DFT results

WMoS2Se2 in Pm, sheet, 3 layers
functional: r²SCAN+D3(BJ)
energy of cleavage: 0.46 J m⁻²

2H-WSSe, sheet, 3-layer-thick film
functional: PBE+D3(BJ)
energy of cleavage: 0.66 J m⁻²

monoclinic InSe, sheet, 2-layer-thick film
functional: PBE+D3(BJ)
energy of cleavage: 0.51 J m⁻²

SnTiSSe$_3$ in Cm, sheet, 3-layer-thick film
functional: PBE+D3(BJ)
energy of cleavage: 0.38 J m⁻²

PtSnS$_2$Se$_2$ in Pm, sheet, 2-layer-thick film
functional: PBE+D3(BJ)
energy of cleavage: 0.48 J m⁻²

NbMoS4 in C2/m, sheet, 2 layers
functional: PBE+D3(BJ)
energy of cleavage: 0.58 J m⁻²

Bi$_4$Sb$_2$Te$_9$ in C2/m, sheet, layer number N = 1
functional: r²SCAN+D3(BJ)
energy of cleavage: 0.30 J m⁻²

SnSSe in C2/m, sheet, 2-layer-thick film
functional: PBE+D3(BJ)
energy of cleavage: 0.35 J m⁻²

HfSSe in C2/m, sheet, 3-layer-thick film
functional: r²SCAN+D3(BJ)
energy of cleavage: 0.34 J m⁻²

SiS2 in P42/nmc, sheet, 1 layer
functional: r²SCAN+D3(BJ)
energy of cleavage: 0.29 J m⁻²

monoclinic Sn2TeSSe2 in P2/m, monoclinic, atomically thin sheet, 1 ML
functional: PBE+D3(BJ)
energy of cleavage: 0.37 J m⁻²

FeMnPBr in Pmm2, sheet, 2-layer-thick film
functional: rVV10
energy of cleavage: 0.55 J m⁻²